Simulation summary

1. IrCp(CO)2 adsorbed on Si-terminated IrSi(011) (axes b < a < c): detailed balance with unit sticking on r2SCAN+rVV10//rev-vdW-DF2 (remark: the same calculation in rev-vdW-DF2 missed its lab check on binding energies) lg(k_des/s⁻¹) at T = 200 °C -9.8, lg(k_des/s⁻¹) at T = 300 °C -4.8, lg(k_des/s⁻¹) at T = 400 °C -1.3
2. free-standing 1T-ZrSe2 monolayer with one Zr atom replaced by vanadium: HSE06 hybrid DFT (remark: such sites, shapes and spins missed their lab check) net spin polarization N_↑ − N_↓ in the -1 charge state 2 Bohr magnetons, shortest V–Se bond length, charge state -1 2.62 Å, q_Bader(V), charge state -1 1.47 e, net spin polarization N_↑ − N_↓ in the -2 charge state 3 Bohr magnetons, shortest V–Se bond length, charge state -2 2.69 Å, q_Bader(V), charge state -2 1.25 e
3. amorphous In-Ga-Zn oxide (In:Ga:Zn = 3:1:1), Ga atom (neighbours O at 1.83, 1.83, 1.91 and 1.92 Å; H at 1.95 Å; nearest metal Ga at 3.04 Å; 1.95 Å from the defect) at interstitial H (charge 0; as H on metal; nearest metals In at 1.9 Å, Ga at 2.0 Å, Zn at 2.4 Å, In at 3.5 Å and Zn at 3.6 Å): r2SCAN meta-GGA (remark: a learned potential made the glass; the structure isn't a minimum in HSE06; this method's Ga and In couplings were 30 to 70% too small in two measured radicals; the isotropic part lacks core polarization; this form is never the stable one in HSE06) ⁶⁹Ga isotropic HFC constant -148 MHz, smallest-magnitude principal component of the ⁶⁹Ga HFC tensor -130 MHz, ⁶⁹Ga hyperfine coupling Ayy (intermediate-magnitude principal value) -153 MHz, principal ⁶⁹Ga HFCC (largest in magnitude) -160 MHz
4. MoO2NCl adsorbed on Mo/N-terminated β-Mo2N(001): rev-vdW-DF2 shortest Mo-Mo bond length at the adsorbate/surface interface 2.68 Å, d_min(Cl–Mo), adsorbate Cl to surface Mo 2.46 Å, d_min(N–Mo), adsorbate N to surface Mo 1.92 Å, d_min(O–Mo), adsorbate O to surface Mo 1.89 Å, intramolecular Mo–Cl bond length of the adsorbed species 2.65 Å, intramolecular Mo–N bond length of the adsorbed species 1.81 Å
5. alpha-Mg, (11-20) surface orientation, in-plane transport direction orthogonal to [0001], no grain boundaries, purely diffuse surface scattering: r2SCAN + a Boltzmann size-effect model electrical resistivity as a 5 nm thin film at 295 K 14.4 μΩ-cm, electrical resistivity as a 10 nm thin film at 295 K 9.77 μΩ-cm, electrical resistivity as a 20 nm thin film at 295 K 7.13 μΩ-cm
6. clean (110) facet of W, reaction [C5H4N]* + HfI4 → I* + [C5H4N]HfI3* at a full inhibitor layer of pyridine (bound by pyridine → C5H4N* + ½ H2; 4.7 per nm²), simulation cell cross-section 1.48 nm²: rev-vdW-DF2//r2SCAN+rVV10 (remark: not checked against measurements) energy change of reaction from isolated reactants to adsorbed products 1.23 eV
7. the aqueous cleavage of the Ga-As bond of Ga(OH)2(H2O)-AsH2 (a cluster model of GaAs) by water, 3 further explicit waters, in pure water, hydrolysis: r2SCAN-D4/SMD//B3LYP-D4 (remark: this method missed its lab check; no saddle was found, so a constrained structure stands in for it; includes the metal's uptake of water; the metal may hold too few waters) Gibbs free energy of TS2 (Ga–As bond cleavage) relative to the separated reactants at 25 °C 90.7 kJ/mol
8. Al-terminated Al3Ti(110) slab carrying adsorbed Al(CH3CH(CH3)O)I2: RPBE//rev-vdW-DF2 (remark: the same calculation in rev-vdW-DF2 missed its lab check) energy of adsorption (negative = exothermic) -1.54 eV, formation energy relative to Al(s), CH4(g), H2O(g), HI(g) and H2(g) -1.38 eV
9. Si–Si bond cleavage by water in the Si cluster model Si(OH)3-SiH3 in the aqueous phase, in neat water with 2 additional explicit waters, associative route: ωB97M-V/SMD//B3LYP-D4 (remark: this method missed its lab check; in ωB97M-V/SMD it lies below a neighboring minimum, so is no barrier from that side) Gibbs free energy of the first transition state (Si-O bond formation and 2 H transfers) relative to the separated reactants at 25 °C 95.1 kJ/mol, Gibbs free energy change from the isolated reactants to the second transition state (hydrogen transfer) at 25 °C 91.2 kJ/mol, ΔG(TS4) vs. separated reactants (H transfer, 25 °C) 85.3 kJ/mol
10. the reaction cyclo[C(CH2CH3)(SiH2)CHCHCHCH]* → (EtCp)* + SiH2* on Si-terminated CoSi2(111): rev-vdW-DF2 (remark: not checked against measurements) ΔEr (each adsorbed species calculated separately) -0.39 eV
11. hydroxylated monoclinic HfO2 (001) facet with 7.6 μ-OH groups per nm², N atom (in C8H25HfN4; bonded to H, 2 C and Hf; donating an H bond to O) of reacted Hf(NMe2)4 (turned into C8H25HfN4 (with H from the slab, on Hf and O)), surface concentration Γ = 0.95 nm⁻²: PBEsol ΔSCF on r2SCAN+rVV10 geometries (remark: its lab check passed, but had no case like this; other products may be lower) N 1s XPS peak position on a binding-energy scale zeroed at the adsorbate-free surface's vacuum level and calibrated with one measured line 404.71 eV
12. gas-phase reaction SiF4 + HCOOH → SiF3OCHO + HF: ωB97M-V//ωB97X-D3(BJ) (remark: this method missed its lab check on activation energies; the saddle lies below the separated products) enthalpy of the singlet transition state relative to the separated reactants at 298 K 43.1 kJ/mol
13. InGaZnO4 (amorphous), O atom (bonded to 1 In, 1 Ga and 2 Zn; 3.37 Å from the defect) at an O vacancy (charge +2; the missing O was bonded to 1 In, 1 Ga and 1 Zn; nearest metals In at 2.1 Å, Zn at 2.2 Å, Ga at 2.4 Å, Zn at 2.9 Å and Zn at 3.0 Å): HSE06 on r2SCAN geometries (remark: such values missed their lab check; a learned potential made the glass) oxygen-17 quadrupolar coupling C_Q 1.79 MHz
14. clean Ge(001)-2×1 at an in-plane strain of −3.0%, reaction Ge2H6(g) → GeH3* + GeH3* (dissociative adsorption; the two halves go to facing atoms of two dimer rows) at whichever two nearby dimer atoms give the lowest path (bare Ge and bare Ge), periodic surface cell, 2.41 nm²: transition-state theory on HSE06-D3(BJ)//r2SCAN+rVV10 (remark: r2SCAN+rVV10 missed its lab check on barriers) log10(rate/s⁻¹) per free site from the gas at 1 Torr, 300 °C 2.4, log10(rate/s⁻¹) per free site from the gas at 1 Torr, 400 °C 2.3, log10(rate/s⁻¹) per free site from the gas at 1 Torr, 500 °C 2.2, log10(k/s⁻¹) from the adsorbed state at 300 °C 6.8, log10(k/s⁻¹) from the adsorbed state at 400 °C 7.6, log10(k/s⁻¹) from the adsorbed state at 500 °C 8.2
15. Si(001)-(2×1) surface terminated with hydrogen except at the reaction site, band of the Si-H stretch of SiH bonded to Ge and two Si (one mode per cell) at the reacting site after the step Si2H6(g) → Si2H5* + H* (at the two atoms of one dimer (bare Si and bare Ge)), supercell cross-section 2.4 nm²: rev-vdW-DF2 (remark: the product may have lower forms) ω_harm 2078 cm⁻¹
16. bare C54-TiSi2(001), N atom (bonded to 2 H and N, and to Ti of the surface) of intact adsorbed N2H4, coverage 0.64 per nm²: PBEsol ΔSCF on r2SCAN+rVV10 geometries (remark: not checked against measurements; the thin slab distorts; the surface is metastable, as it has a lower form) vacuum-referenced N 1s binding-energy shift (work function of the adsorbate-free surface added) vs. gas-phase N2H4 (N bonded to 2 H and N) -1.09 eV
17. gas-phase dissociation Hmmp → CH3OCH2C(CH3)2 + OH, parent molecule: 1-methoxy-2-methyl-2-propanol: CCSD(T)//ωB97X-D3(BJ) (remark: not checked against measurements) ΔE_diss(0 K) 4.17 eV
18. hydroxylated monoclinic ZrO2(-111), with 4.5 bridging OH per nm², reaction [C4H9S]* + MoCl5 → Cl* + [C4H9S]MoCl4 at a full inhibitor layer of butanethiol (bound by BuSH + OH* → C4H9S* + H2O; 3.0 per nm²), less one molecule per cell,, 1.33 nm² cell, gas at 10 Pa: transition-state theory on optB88-vdW//r2SCAN+rVV10 (remark: not checked against measurements; no saddle was found; the products lie above the transition state; with estimated vibrations) log10 of the reaction probability per impingement at T = 400 °C 0.0
19. reaction Ru(cymene)(chd)* → Ru(cymene)* + chd* on Ru(10-15), chd: 1,3-cyclohexadiene, cymene: p-cymene: rev-vdW-DF2 (remark: this method puts whole depositions too far uphill) ΔEr (each adsorbed species calculated separately) -0.77 eV
20. gas-phase dissociative ionization e⁻ + SiMe3(OiPr) → SiMe2(OiPr)⁺ + CH3 + 2 e⁻: r2SCAN-D4//ωB97X-D3(BJ) (remark: not checked against measurements) thermochemical reaction threshold ΔE(0 K) 9.56 eV
21. amorphous SiO2 with 4.1×10¹⁴ OH/cm², reaction Ru(chd)(CO)3 → Ru(chd)(CO)2* + CO (Ru(chd)(CO)3 = tricarbonyl(1,3-cyclohexadiene)ruthenium) at a full inhibitor layer of butylphosphonic acid (bound by BuPO3H2 + OH* → PC4H10O3* + H2O; 3.4 per nm²), simulation cell cross-section 1.45 nm²: rev-vdW-DF2//r2SCAN+rVV10 (remark: not checked against measurements; from a constrained structure, not a true saddle; one patch of a glass that a learned potential made; the slab has a lower form) TS energy relative to separated reactants 3.71 eV, energy barrier with respect to the adsorbed state 4.38 eV, ETS(inhibited) − ETS(uninhibited), each at its best site 2.71 eV
22. ZnO in the flat-layer P6_3/mmc-type hexagonal structure (planarity imposed), 66.7% of cation sites occupied by Mg, zero external stress, random alloy modelled by one Mg32Zn16O48 SQS: DFT-LDA (remark: not checked against measurements) a 3.434 Å, c lattice parameter 4.204 Å
23. Mo(110), with half a layer of O in threefold hollows (2×1), intact adsorbed N2O, coverage 0.89 per nm²: r2SCAN on r2SCAN+rVV10 geometries (remark: at best metastable, as a reacted form is lower) post-adsorption work function φ 5.55 eV
24. wurtzite GaN (P63mc), Ge on Ga's site, charge +1, no free-carrier scattering, 1e20 defects/cm³, averaged over directions: HSE06 (partly with r2SCAN force constants) + T-matrix and Boltzmann transport (remark: the same calculation in r2SCAN missed its lab check on dopants that give free carriers; the defect's scattering is probably a little low) phonon heat conductivity at a temperature of 200 K 354 W/mK, phonon heat conductivity at a temperature of 400 K 152 W/mK, phonon heat conductivity at a temperature of 600 K 97.2 W/mK